Simulation summary

When a self-supporting film (orientation (110), thickness 1.14 nm) of Cu (Fm-3m, cubic) (slab of 9 atomic layers, ordered F adlayer (5.5 atoms/nm²) on the top surface) is calculated with RPBE on rescaled r2SCAN geometries (remark: not checked against measurements), the adsorption energy per F atom (against ½ F2, negative if bound, without zero-point energy) is -2.94 eV.
We ran r2SCAN with half a core hole on an O atom (neighbours Ga at 1.88 Å (which has 3 O), Zn at 1.92 Å (4 O), In at 2.09 Å (5 O); 2.92 Å from the defect) at an O vacancy (charge 0; the missing O was bonded to 3 Ga and 1 Zn; nearest metals Ga at 1.4 Å, Ga at 1.8 Å, Ga at 2.4 Å, Zn at 2.5 Å and Ga at 3.7 Å) in amorphous mixed oxide of indium, gallium and zinc in the atomic proportions 1:4:1 (remark: such values missed their lab check; a learned potential made the glass) and found that its shift of the onset of the O K-edge absorption (relative to the same atom without the defect) is -0.60 eV and its shift of the centroid of the O K-edge absorption (relative to the same atom without the defect) is 0.01 eV.
We ran harmonic transition-state theory on RPBE//rev-vdW-DF2 on the reaction Hf(CH3O)(MeCp)2(CH3)* → Hf(CH3O)(MeCp)(CH3)* + (MeCp)* on Hf/N-terminated HfN(100) (remark: only an estimate, as no saddle converged) and found that its log10 of the backward rate constant in s⁻¹ (300 °C, per site at unit coverages) is 1.2 and its log10 of the reaction probability per collision from the gas (300 °C) is -11.3.
When randomly placed Ti atoms on Ru sites in Ru (P63/mmc) (6.2 per 100 lattice sites) is calculated with LDA on PBEsol geometries, the density of states at the Fermi level is 0.83 states/(eV atom).
We ran RPBE on r2SCAN geometries on Cu diffusion via vacancies in NbAl3 (I4/mmm, tetragonal) (Al-site species + V_Al pair, chemical-potential range cut off by elemental precipitation or spontaneous vacancies, stability against other compounds not imposed) (remark: the same calculation in r2SCAN missed its lab check; diffusion in real samples may be far faster) and found that its activation energy of diffusion with equilibrium vacancies (Nb-rich) is 3.04 eV and its activation energy of diffusion with equilibrium vacancies (Al-rich) is 3.60 eV.
We ran DD-r2SCAN on the (V_{As}–S_{As}) defect complex in ZB GaAs (total magnetic moment 0 μB for q = +2 and 1 μB for q = +1) (remark: one charge is never the lowest (negative U); the pair isn't bound at some charges; such values missed their lab check) and found that its vertical emission energy if radiative (electron capture at charge +2) is 0.30 eV and its vertical photoionization energy (hole release from charge +2) is 1.05 eV.
We ran r2SCAN ΔSCF on the (Hf_{Al}–F_{O}) defect complex in alpha-Al2O3 (R-3c, rhombohedral) (charge 0, atom: Hf with 5 O at 2.05 to 2.13 Å, 1 F at 2.17 Å and 1 Al at 2.62 Å, part of the defect) (remark: such values missed their lab check, which had only other elements; the frozen core may make Hf's shifts 10 to 20% too large) and found that its core-level Hf 4f binding-energy shift (relative to Hf on Al's site at charge +1) is -2.55 eV, its initial-state part of the Hf 4f shift (relative to Hf on Al's site at charge +1) is -2.08 eV and its final-state (screening) part of the Hf 4f shift (relative to Hf on Al's site at charge +1) is -0.47 eV.
When an In atom (bonded to 5 O; 3.07 Å from the defect) at an O vacancy with one H 2.6 Å away (charge -1; as H on metal; the missing O was bonded to 3 In; the metals nearest to the vacant site are In at 1.7 Å, In at 1.8 Å, In at 2.3 Å, In at 3.1 Å and Ga at 3.4 Å) in amorphous mixed oxide of indium, gallium and zinc in the atomic proportions 2:1:1 is calculated with LAK on r2SCAN geometries (remark: such values missed their lab check, which had only other elements; a learned potential made the glass; it may ionize in a larger cell; metals trap two of the electrons, and in HSE06 such forms are almost never as stable as charge +1), the quadrupole coupling C_Q of ¹¹⁵In is 82 MHz.